First-principles data

| Compound | Symmetry | Case | Functional | Remark | Result | measured |
|---|---|---|---|---|---|---|
| Zn2Si2As3P | C2, No. 5 | - | DFT-r2SCAN | - | % change in a per 1% change in cell volume 0.33; percentage b-axis strain at 1% volumetric strain 0.33; percentage change in lattice constant c for a volume change of 1% 0.34 | - |
| Na4PbGe2S6 | C2 | at 300 K | DFT-r2SCAN | - | a-axis lattice thermal conductivity 0.90 W/m·K; lattice thermal conductivity along the b axis 0.81 W/m·K; c-axis lattice thermal conductivity 1.1 W/m·K | - |
| hexagonal ScMnO3 | - | 300 K | r2SCAN+U | - | cubic anharmonic force as a percentage of the harmonic force at classical thermal displacements 15; percentage contribution of four-phonon processes to the scattering of heat-carrying phonons 3; percentage contribution of tunneling to thermal conductivity 9 | - |
| Ba2Ta6O15(SeO3)2 | C2/m | at 300 K | DFT-r2SCAN | - | frequency at 50% cumulative lattice thermal conductivity 48 1/cm; frequency at 90% cumulative lattice thermal conductivity 270 1/cm | - |
| ordered BaSe0.75S0.25 | R-3m, No. 166 | holes | r2SCAN with spin–orbit coupling | - | thermopower S with 1e+18 carriers/cm³ at 900 K 736 uV/K; thermopower S with 1e+19 carriers/cm³ at 900 K 538 uV/K; thermopower S with 1e+20 carriers/cm³ at 900 K 342 uV/K; thermopower S with 1e+21 carriers/cm³ at 900 K 166 uV/K | - |
| TiYBO5 | C2/c, No. 15 | - | DFT-HSE06 | - | ε_inf 4.38; index of refraction 2.09; birefringence magnitude 0.071; reflectance R (hν < Eg) 0.125; electronic part of the polarisability (αel) 10.4 Å³ per formula unit | - |
| BaAs | P-62m | - | r2SCAN+rVV10 | - | nearest-neighbour As–As distance 2.47 Å; Ba–As nearest-neighbor distance 3.28 Å | - |
| H3O5LiS | Pna2_1, No. 33 | electrons | HSE06 with spin–orbit coupling | - | thermopower S with 1e+18 carriers/cm³ at 900 K -568 uV/K; thermopower S with 1e+19 carriers/cm³ at 900 K -371 uV/K; thermopower S with 1e+20 carriers/cm³ at 900 K -184 uV/K | - |
| Ba7TiB6O18 | R-3, No. 148 | - | DFT-r2SCAN | - | Ba RMS displacement per axis at 0 K 0.039 Å; Ti RMS displacement per axis at 0 K 0.039 Å; B RMS displacement per axis at 0 K 0.055 Å; O RMS displacement per axis at 0 K 0.063 Å | - |
| hexagonal Pd2Ge | - | - | DFT-r2SCAN | - | thermal expansion coefficient along the a axis at room temperature 17.2 ppm/°C; coefficient of linear thermal expansion (CLTE) parallel to b at room temperature 17.2 ppm/°C; c-axis CTE at room temperature 8.6 ppm/°C | - |
| Bi3SbTe6 | P21/m | - | r2SCAN and r2SCAN+rVV10 | - | static relative permittivity 59.1 | - |
| SmAsO4 | I41/a | holes | DFT-HSE06 | - | thermopower S with 1e+18 carriers/cm³ at 900 K 877 uV/K; thermopower S with 1e+19 carriers/cm³ at 900 K 678 uV/K; thermopower S with 1e+20 carriers/cm³ at 900 K 480 uV/K; thermopower S with 1e+21 carriers/cm³ at 900 K 284 uV/K | - |
| MgAl2Te2Se2 | P1 | at 600 K | r2SCAN+rVV10 | - | cubic anharmonic force as a percentage of the harmonic force at classical thermal displacements 26; percentage contribution of four-phonon processes to the scattering of heat-carrying phonons 15; percentage contribution of tunneling to thermal conductivity 3 | - |
| IrSi3P3 | P2_1, No. 4 | holes | r2SCAN with spin–orbit coupling | - | thermopower S with 1e+18 carriers/cm³ at room temperature 612 uV/K; thermopower S with 1e+19 carriers/cm³ at room temperature 415 uV/K; thermopower S with 1e+20 carriers/cm³ at room temperature 229 uV/K; thermopower S with 1e+21 carriers/cm³ at room temperature 73 uV/K | - |
| calcium gallate | Pna2_1, No. 33 | - | DFT-r2SCAN | - | mass-specific isochoric heat capacity at 298 K 0.544 J/(g K) | - |
| sidorenkite (sodium manganese carbonophosphate) | - | - | r2SCAN+U | - | max. phonon frequency 1580 1/cm; frequency of the uppermost LO branch as q → 0 1577 1/cm; average phonon frequency 446 1/cm; first-moment Debye temperature 856 K; max. phononic bandgap width 275 1/cm; zero-point vibrational energy (ZPVE) 83.0 meV per atom | - |
| Al2AuCuTe4 | I-4, No. 82 | holes | HSE06 with spin–orbit coupling | - | thermopower S with 1e+18 carriers/cm³ at room temperature 457 uV/K; thermopower S with 1e+19 carriers/cm³ at room temperature 266 uV/K; thermopower S with 1e+20 carriers/cm³ at room temperature 106 uV/K; thermopower S with 1e+21 carriers/cm³ at room temperature 36 uV/K | - |
| silicon monoselenide | Cmc2_1, No. 36 | - | DFT-r2SCAN | - | refractive index na (E ∥ a) 2.884; refractive index nb (E ∥ b) 2.423; refractive index nc (E ∥ c) 2.957 | - |
| β-antimony tetroxide | - | 300 K | DFT-r2SCAN | - | frequency ω at which the normalized cumulative κL of 100 nm grains reaches 50% 100 1/cm; frequency ω at which the normalized cumulative κL of 100 nm grains reaches 90% 270 1/cm | - |
| Sr6GeO8 | Fm-3m, No. 225 | - | DFT-r2SCAN | - | mass-specific isochoric heat capacity at 298 K 0.444 J/(g K) | - |
| ZrSr2O4 | Pbam, No. 55 | electrons | r2SCAN with spin–orbit coupling | - | thermopower S with 1e+18 carriers/cm³ at 600 K -562 uV/K; thermopower S with 1e+19 carriers/cm³ at 600 K -366 uV/K; thermopower S with 1e+20 carriers/cm³ at 600 K -181 uV/K; thermopower S with 1e+21 carriers/cm³ at 600 K -63 uV/K | - |
| Ba3Y2O5F2 | I4/mmm | - | DFT-r2SCAN | has imaginary modes; without LO-TO splitting | highest-frequency Γ mode without LO–TO splitting 661 1/cm | - |
| BaSnTe2 | P21/c | - | r2SCAN+rVV10 and r2SCAN | - | band center of the strongest IR absorption 116 1/cm; IIR of the strongest band 93.7 km/mol; total infrared intensity 650 km/mol; frequency of the highest polar LO mode 158 1/cm | - |
| barium titanate | C222_1, No. 20 | - | DFT-r2SCAN | - | formation energy -3.40 eV per atom | BaTiO3 (P4mm): formation enthalpy -394.8 kcal/mol, or -3.424 eV/atom |